With RPBE on r2SCAN geometries, we obtain for dissolved V in tantalum monocarbide (space group Fm-3m) (chemical potentials bounded by the elemental phases or spontaneous vacancy formation, competing compounds not considered) (remark: not checked against measurements) an equilibrium activation energy of diffusion as an interstitial, from its most stable site (Ta-rich) of 8.91 eV and an equilibrium activation energy of diffusion as an interstitial, from its most stable site (C-rich) of 9.32 eV.
With r2SCAN+rVV10, we obtain for a shorted capacitor of polar (Pca21) HfO2 (001) between Rh(110) electrodes (8 cation planes thick, fcc Rh strained to fit the film, abrupt single-domain model, polarization counted from cubic fluorite, polarized from bottom to top, with one O moved from the film's outermost layer into the electrode at the top interface, one per 79 Å², neutral cell, planes counted from the interface that the polarization points away from) (remark: not checked against measurements) a density of states at the Fermi level in cation plane 1 of 0.053 per eV per cation, a density of states at the Fermi level in cation plane 2 of 0.0047 per eV per cation, a density of states at the Fermi level in cation plane 3 of 0.00024 per eV per cation, a density of states at the Fermi level in cation plane 4 of 2e-05 per eV per cation, a density of states at the Fermi level in cation plane 5 of 4.4e-05 per eV per cation and a density of states at the Fermi level in cation plane 6 of 0.00050 per eV per cation.